compound  symmetry  case  functional  remark  result
ordered Cs0.5Rb1.5CdSn  Pm  neutral vacant tin site (Va_Sn) (8-fold site), 32-atom supercell  r2SCAN+D3(BJ)-ATM  doubtful: the moment doesn't fit the electron count, so bands are partly filled on this k-mesh  M_tot per cell 0.537 μB; largest single-site spin moment (m_max) 0.035 μB
Ti2As  -  (001) surface slab, roughly 14 Å in thickness, outermost Ti sites occupied by V  r2SCAN  -  work function φ 3.52 eV
PuNiC2  Amm2  -  PBEsol  -  atomic volume 12.0 Å^3/atom
Ni5Al3  Cmmm  Ag substituting for Ni (next to 6 Al and 7 Ni), 1 in 20  PBEsol  -  ΔE_sub 1.51 eV
ZrSe3  -  atomically thin sheet  PBEsol  -  D(E) averaged from about 0.4 eV below to about 0.4 eV above E_F 0.137 states/eV per atom
Ca2Pd3Ag  R-3m  neutral antisite silver on the palladium sublattice (Ag_Pd), 24-atom supercell  vdW-DF2  -  D(E) averaged from about 0.4 eV below to about 0.4 eV above E_F 0.379 states/eV per atom
ordered Mg0.5Cd0.5S  R3m  neutral vacant sulfur site (Va_S) (next to 4 Mg), vs. pure elements, 32 atoms/cell  PET-OMat-S+D3(BJ) (machine-learned potential)  -  energy of formation 4.67 eV
(11-20) TlCdSbCl6 surface  P312  10.2 Å thick  PBEsol  -  surface formation energy 0.14 J m⁻²
(100) Ba2IrO4 surface  I4/mmm  10.0 Å thick  SevenNet-0 (machine-learned potential)  -  surface formation energy 0.68 J m⁻²
ordered Mg0.5Hg0.5Se  Pmn2_1  neutral interstitial oxygen atom (O_i), vs. pure elements, 32 atoms/cell  r2SCAN  -  energy of formation -0.80 eV
LiCl  P63/mmc  (10-10) surface, 12.3 Å film  PBEsol+D3(BJ)  -  ionization potential (IP) 7.55 eV
YSc2Zn  P4/mmm  zinc-site magnesium (Mg_Zn), 1-in-8 replacement  LDA  -  D(E) averaged from about 0.4 eV below to about 0.4 eV above E_F 1.347 states/eV per atom
Pt3Ir2Al  Cmmm  -  HSE06  -  ΔE_f -0.33 eV/atom
ordered Rb0.5K0.5PbAs  P3m1  neutral vacant potassium site (Va_K), 24-atom supercell  HSE06  -  computed largest gap near E_F 0.628 eV; computed ε(lowest unoccupied) − ε(highest occupied) 0.000 eV
ordered In0.5Ga0.5P0.5As0.5  P-4m2  phosphorus-site germanium (Ge_P) (next to 4 In), 1-in-8 replacement  PBEsol+D3(BJ)  doubtful  M_tot per cell 0.249 μB; largest single-site spin moment (m_max) 0.070 μB
TiS3  P2_1/m  titanium-site gold (Au_Ti), 1-in-8 replacement  LDA  doubtful  M_tot per cell 0.499 μB; largest single-site spin moment (m_max) 0.066 μB
Hf5MoN6  P-6m2  neutral Hf vacancy (site 3 of 3), 48-atom cell  optB88-vdW  -  D(E) averaged from about 0.4 eV below to about 0.4 eV above E_F 0.354 states/eV per atom
TaAlCoCu3  R3m  -  PBEsol  -  ΔE_f -0.07 eV/atom
Hf3Te2  I4/mmm  atomically thin sheet, number of layers: 1  HSE06+D3(BJ)  doubtful: it includes the strain energy of another functional's geometry  ΔE_f -0.57 eV/atom
(001) CdSnO2 surface  P2_1/m  15.3 Å thick  r2SCAN  -  electron affinity χ 3.99 eV
K2Sb2SeTe3  P1  neutral H interstitial, 32-atom cell, from the pure elements  PET-OMat-S (machine-learned potential)  -  energy of formation 0.74 eV
Sc3HfC2S2  P3m1  -  HSE06  -  D(E) averaged from about 0.2 eV below to about 0.2 eV above E_F 0.215 states/eV per atom
Co3Pt3Ni  R3m  -  PBEsol  -  ΔE_f 0.03 eV/atom
rock salt SnSe  -  tin-site copper (Cu_Sn), 1-in-16 replacement  SCAN+rVV10  doubtful: it includes the strain energy of another functional's geometry  ΔE_sub 0.28 eV
ordered Sr2PCl0.5Br0.5  P2/m  neutral interstitial lithium atom (Li_i), 32-atom supercell  r2SCAN  -  maximum host-atom displacement 0.321 Å
Cd2HgSTe2  I-4m2  neutral Hg-on-S antisite, 30-atom cell  PBEsol  -  computed largest gap near E_F 0.530 eV; computed ε(lowest unoccupied) − ε(highest occupied) 0.000 eV
Zr3O  R-3c  W substituting for Zr, 4.17% W  HSE06  -  D(E) averaged from about 0.4 eV below to about 0.4 eV above E_F 0.405 states/eV per atom
Sc4Rh2CuZn  R-3m  neutral Sc vacancy (8-fold site), 32-atom cell  BLYP  -  D(E) averaged from about 0.4 eV below to about 0.4 eV above E_F 0.696 states/eV per atom
Ti2Mo3  C2/m  -  PBEsol  -  atomic volume 15.4 Å^3/atom
Sr4Mn3ReSi4  I-42m  -  r2SCAN  -  atomic volume 25.5 Å^3/atom
(100) ordered In0.5Ga0.25Al0.25Te surface  C2  10.5 Å thick  HSE06  doubtful: the cells may differ in a second way, such as a distortion that only some of them made, so their differences needn't come from the stated change  ionization potential (IP) 5.41 eV
(100) TaNbPd surface  P4/nmm  8.2 Å thick  WC  doubtful: it includes the strain energy of another functional's geometry  surface formation energy 2.82 J m⁻²